Simulation summary

| crystal | symmetry | method | lattice energy by CCSD(T) [kJ/mol] |
|---|---|---|---|
| C2F6S | P21/m, No. 11 | CCSD(T) on pairs of molecules (with Hartree-Fock, MP2 and D4 for the rest) | 40.5 |
| CON6 | Pnma | CCSD(T) on pairs of molecules (with Hartree-Fock, MP2 and D4 for the rest) | 68.4 |